rhombohedral ZnAlPS (R3m) was studied in DFT-PBEsol, where its elastic stiffness coefficient c13 equals 45.62 GPa, its elastic stiffness coefficient c33 equals 155.6 GPa, its elastic stiffness coefficient c44 equals 35.65 GPa, its polycrystalline Poisson's ratio ν (Hill average) equals 0.287, its aggregate compressional wave velocity V_P equals 6.448 km s⁻¹ and its aggregate shear-wave velocity V_S equals 3.527 km s⁻¹. Within WC, tetragonal KNaMgTe₂ (I-4m2) is found to have an elastic stiffness coefficient c13 of 9.28 GPa, an elastic stiffness coefficient c33 of 35.16 GPa, an elastic stiffness coefficient c44 of 1.64 GPa and a polycrystalline Poisson's ratio ν (Hill average) of 0.357. tetragonal CsSrAs (P4/nmm) was studied in DFT-PBEsol, where its elastic stiffness coefficient c13 equals 13.23 GPa, its elastic stiffness coefficient c33 equals 33.07 GPa, its elastic stiffness coefficient c44 equals 4.26 GPa, its polycrystalline Poisson's ratio ν (Hill average) equals 0.307, its aggregate compressional wave velocity V_P equals 2.698 km s⁻¹ and its aggregate shear-wave velocity V_S equals 1.424 km s⁻¹. Within DFT-PBEsol, Pb5STe4 (R-3m) is found to have an elastic stiffness coefficient c13 of 36.87 GPa, an elastic stiffness coefficient c33 of 66.72 GPa, an elastic stiffness coefficient c44 of 45.97 GPa, a polycrystalline Poisson's ratio ν (Hill average) of 0.256, an aggregate compressional wave velocity V_P of 3.190 km s⁻¹ and an aggregate shear-wave velocity V_S of 1.827 km s⁻¹. tetragonal ZnFe₇N₂ (I4/mmm) was studied in DFT-PBEsol, where its elastic stiffness coefficient c13 equals 135.6 GPa, its elastic stiffness coefficient c33 equals 275.5 GPa, its elastic stiffness coefficient c44 equals 51.30 GPa, its largest local spin magnetic moment μ_spin equals 2.838 μB, its polycrystalline Poisson's ratio ν (Hill average) equals 0.338 and its aggregate compressional wave velocity V_P equals 6.088 km s⁻¹. Within DFT-PBEsol, Cs2ZnO2 (I4/mmm) is found to have an elastic stiffness coefficient c13 of 22.42 GPa, an elastic stiffness coefficient c33 of 56.33 GPa, an elastic stiffness coefficient c44 of 5.90 GPa, a polycrystalline Poisson's ratio ν (Hill average) of 0.348, an aggregate compressional wave velocity V_P of 2.835 km s⁻¹ and an aggregate shear-wave velocity V_S of 1.367 km s⁻¹. TiNb2Mn3 (P4/mmm) was studied in DFT-PBEsol, where its elastic stiffness coefficient c13 equals 122.7 GPa, its elastic stiffness coefficient c33 equals 415.4 GPa, its elastic stiffness coefficient c44 equals 60.70 GPa, its largest local spin magnetic moment μ_spin equals 0.148 μB, its polycrystalline Poisson's ratio ν (Hill average) equals 0.325 and its aggregate compressional wave velocity V_P equals 6.436 km s⁻¹. Within DFT-PBEsol, tetragonal Ni₂CuIn (I4/mmm) is found to have an elastic stiffness coefficient c13 of 148.2 GPa, an elastic stiffness coefficient c33 of 202.7 GPa, an elastic stiffness coefficient c44 of 93.26 GPa, a direction-averaged ω_p of 5.984 eV, an in-plane Drude plasma frequency of 5.119 eV and a free-carrier plasma energy in the c direction of 7.417 eV. tetragonal MgHgZn₂S₄ (I-42m) was studied in DFT-PBEsol, where its elastic stiffness coefficient c13 equals 58.86 GPa, its elastic stiffness coefficient c33 equals 93.07 GPa, its elastic stiffness coefficient c44 equals 32.81 GPa, its polycrystalline Poisson's ratio ν (Hill average) equals 0.343, its aggregate compressional wave velocity V_P equals 4.609 km s⁻¹ and its aggregate shear-wave velocity V_S equals 2.255 km s⁻¹. trigonal KRhSe₂ (P-3m1) was studied in DFT-PBEsol, where its elastic stiffness coefficient c13 equals 33.50 GPa, its elastic stiffness coefficient c33 equals 84.70 GPa, its elastic stiffness coefficient c44 equals 27.16 GPa, its polycrystalline Poisson's ratio ν (Hill average) equals 0.275, its aggregate compressional wave velocity V_P equals 4.251 km s⁻¹ and its aggregate shear-wave velocity V_S equals 2.369 km s⁻¹. Within DFT-PBEsol, Au2In (I4/mmm) is found to have an elastic stiffness coefficient c13 of 108.5 GPa, an elastic stiffness coefficient c33 of 236.9 GPa, an elastic stiffness coefficient c44 of 22.24 GPa, a polycrystalline Poisson's ratio ν (Hill average) of 0.422, an aggregate compressional wave velocity V_P of 3.049 km s⁻¹ and an aggregate shear-wave velocity V_S of 1.123 km s⁻¹. Within DFT-PBEsol, Ni2CuSn (I4/mmm) is found to have an elastic stiffness coefficient c13 of 163.2 GPa, an elastic stiffness coefficient c33 of 201.1 GPa, an elastic stiffness coefficient c44 of 91.02 GPa, a polycrystalline Poisson's ratio ν (Hill average) of 0.361, an aggregate compressional wave velocity V_P of 5.017 km s⁻¹ and an aggregate shear-wave velocity V_S of 2.342 km s⁻¹.